anatase TiO2 with 1 Sc for Ti and 1 Ta for Ti in 8 formula units (lowest arrangement found, stress-free, space group P-42m, the ideal anatase cell's axes a ≤ b, single domain at 0 K and fixed strain) was studied in DFT-PBEsol (remark: the same calculation in r2SCAN+rVV10 missed its lab check), where its large-signal εr (E ∥ b, ±1 MV/cm) equals 84.2, its induced polarisation along the b axis at 1 MV/cm equals 7.37 μC/cm2 and its charged energy density for a b-axis field of 1 MV/cm equals 3.29 J/cm³.
A C atom (bonded to H and 2 O, and to O of the surface) of intact adsorbed HCOOH on bare (100) face of MgO (adsorbate coverage of 0.71 per nm²) was studied in r²SCAN ΔSCF on r²SCAN+rVV10 geometries (remark: not checked against measurements; at best metastable, as a reacted form is lower), where its ΔBE(C 1s) vs. C bonded to H and 2 O in HCOOH(g) equals -2.51 eV, its initial-state part of the C 1s shift (relative to C bonded to H and 2 O in gaseous HCOOH) equals -0.59 eV and its final-state (screening) part of the C 1s shift (relative to C bonded to H and 2 O in gaseous HCOOH) equals -1.92 eV.
Within LAK with a full core hole on r²SCAN geometries, an O atom (neighbours Ga at 1.87 Å (which has 4 O), In at 2.04 Å (4 O), In at 2.20 Å (4 O); 2.53 Å from the defect) at an O vacancy (charge 0; the missing O was bonded to 3 In; nearest metals In at 1.8 Å, In at 2.0 Å, In at 2.0 Å, Ga at 3.2 Å and In at 3.6 Å) in amorphous ternary oxide containing indium and gallium in a mole ratio of 1 to 1 (remark: such values missed their lab check; a learned potential made the glass) is found to have an O K-edge absorption onset shift relative to the same atom without the defect of -0.18 eV and a change in oxygen K-edge X-ray absorption centroid energy from that of the same atom without the defect of -0.04 eV.
Within ωB97M-V//ωB97X-D3(BJ), the gas-phase reaction C6H5NH2 + Si(OH)(OSiH3)3 → H2O + Si(OSiH3)3(NHC6H5) (second reactant: a molecular model of a lone silanol; surface modeled: silica) (remark: not checked against measurements) is found to have an enthalpic barrier at 298 K from infinitely separated reactants along the singlet reaction path of 107.3 kJ mol⁻¹.
a 4-atom Ti cluster on the bare AlN(10-10) surface (without surface reaction) was studied in DFT-PBEsol (remark: the same calculation in r2SCAN+rVV10 missed its lab check; the flat form isn't level), where its energy of the heaped or upright form less the flat-lying form equals 1.96 eV.
the reaction [HfF2(OH)2(H2O)2](aq) ⇌ [HfF2(OH)3(H2O)]⁻(aq) + H⁺(aq) was studied in r²SCAN-D4/SMD//B3LYP-D4 with 12 explicit outer waters (remark: the same calculation in ωB97M-V/SMD missed its lab check; the method's mean absolute error on like measurements is 2.6 log units), where its −log Ka at 25 °C equals 2.3.
interstitial H near the interfaces of the Si(001)/SiO2/Hf0.5Zr0.5O2 stack (1.5 Å into the amorphous Hf0.5Zr0.5O2 from interface 3, the second interface of SiO2 with Hf0.5Zr0.5O2, bonded to 1 O at charge +1, bonded to 1 Hf at charge -1, Fermi level at the VBM of Si, against H2 molecules) was studied in DFT-HSE06 (remark: one site in one model; not checked against measurements), where its defect formation energy in charge state +1 equals 0.31 eV, its defect formation energy in charge state 0 equals 2.57 eV and its defect formation energy in charge state -1 equals 1.96 eV.
Within ωB97M-V//ωB97X-D3(BJ), dissociative electron attachment to gas-phase Mo(CO)5(OH2) producing Mo(CO)4(OH2)⁻ and CO (remark: not checked against measurements) is found to have a 0 K thermochemical limit for the reaction of 0.33 eV.
the reaction SiClOCH(CH3)2* → CH3CH(CH3)O* + SiCl* on Si-terminated C54-TiSi2(111) was studied in r²SCAN+rVV10//rev-vdW-DF2 (remark: not checked against measurements), where its ΔE of reaction with adsorbates at infinite separation equals 0.28 eV.
the gas-phase dissociative ionization e⁻ + IrMeCl → IrMe + Cl⁺ + 2 e⁻ was studied in PBE0-D3(BJ)//ωB97X-D3(BJ) (remark: not checked against measurements; a ground state's spin is unsure), where its 0 K thermochemical limit for the reaction equals 16.38 eV.
Within ωB97M-V/SMD//B3LYP-D4, Ge-Ge scission by H2O(l) (Ge model cluster: GeH2F-GeH3) (microsolvated by 3 additional waters, in pure water, associative channel, not the lowest located) (remark: this method missed its lab check; rough, as a constrained structure stands in for a saddle; ωB97M-V's barriers for Ge and SiGe are far above those from measured etch rates) is found to have a Gibbs free energy barrier at 25 °C (largest rise from the reactants or any preceding minimum) of 156.2 kJ mol⁻¹.
Within HSE06 on r²SCAN geometries, an O atom (bonded to 3 In and 1 Zn; 3.39 Å from the defect) at interstitial H (charge -1; as a hydroxyl; nearest metals Zn at 2.4 Å, In at 2.7 Å, In at 2.8 Å, Zn at 2.9 Å and In at 2.9 Å) in reduced-density amorphous InGaZnO4 (ρ = 4.75 g cm⁻³) (remark: such values missed their lab check; a learned potential made the glass; metals trap two of the electrons, and in HSE06 such forms are almost never as stable as charge +1; includes a lasting rearrangement of the glass) is found to have a ¹⁷O quadrupole coupling constant (C_Q) of -2.73 MHz.